Q: What does scalar-relativistic r2SCAN give for the isolated neutral Os–Tl diatomic system (lowest electronic state found, positive if the Tl end is positive)?
A: The dipole at 0.45 Å internuclear separation is -0.36 D, the dipole at 0.5 Å internuclear separation is 0.02 D, the dipole at 0.6 Å internuclear separation is -2.02 D, the dipole at 0.7 Å internuclear separation is -1.97 D, the dipole at 0.8 Å internuclear separation is -1.57 D and the dipole at 0.9 Å internuclear separation is -1.74 D.

Q: What does ωB97X-D3(BJ) give for gaseous Ni(Me-amd)(HCOO) (Me-amd: N,N'-dimethylacetamidinate) (remark: spin-contaminated)?
A: The net dipole moment is 3.42 D.

Q: What does ωB97X-D3(BJ) give for gaseous Ta(SiHClCH3)(CH3)2Cl2?
A: The net dipole moment is 1.39 D.

Task: estimate the ωB97X-D3(BJ) result for gaseous Ta(SiHBrCl)Br4.
Answer: net dipole moment 0.81 D

Q: What does ωB97X-D3(BJ) give for gaseous Mo(CH3O)Cp(CO)3?
A: The net dipole moment is 3.34 D.

Task: estimate the ωB97X-D3(BJ) result for gaseous TaF2I3.
Answer: net dipole moment 0.02 D

Q: What does ωB97X-D3(BJ) give for gaseous In(PH2)?
A: The net dipole moment is 2.01 D.

Q: What does ωB97X-D3(BJ) give for gaseous Al(CH3CH2O)(CH3)Cl?
A: The net dipole moment is 1.03 D.

Q: What does ωB97X-D3(BJ) give for gaseous SiH2(NH2)2?
A: The net dipole moment is 0.73 D.

Task: estimate the ωB97X-D3(BJ) result for gaseous W(OH)2Br3.
Answer: net dipole moment 2.04 D

Q: What does ωB97X-D3(BJ) give for gaseous Si(N(CH3)2)3(OCH3)?
A: The net dipole moment is 1.09 D.

Task: estimate the rev-vdW-DF2 result for gaseous Mn2(C7H12N3)2(C5H5)2 (C7H12N3 has SMILES C1CN=C2[N-]CCCN2C1) (from the crystal with space group P-1, 1 formula unit per primitive cell) (remark: the crystal's bond lengths may be wrong, to judge by measurements).
Answer: permanent electric dipole moment (μ) 0.00 D, harmonic frequency of the softest vibrational mode 17 cm⁻¹, d$_{avg}$(Mn–N) 2.176 Å, d$_{avg}$(Mn–C) 2.453 Å and average bridged Mn–Mn distance 2.814 Å

Task: estimate the ωB97X-D3(BJ) result for gaseous RhCl2F.
Answer: net dipole moment 1.62 D

Q: What does ωB97X-D3(BJ) give for gaseous NiH(GeH3)Cl2 (remark: spin-contaminated; a species has a lower, rearranged form)?
A: The net dipole moment is 2.03 D.

Q: What does ωB97M-V without VV10//ωB97X-D3(BJ) give for gaseous AlMe2(iPr-amd) (name: (N,N'-diisopropylacetamidinato)dimethylaluminium)?
A: The net dipole moment is 3.96 D.

Q: What does ωB97X-D3(BJ) give for gaseous MoH(NH2NH)(CO)3?
A: The net dipole moment is 5.94 D.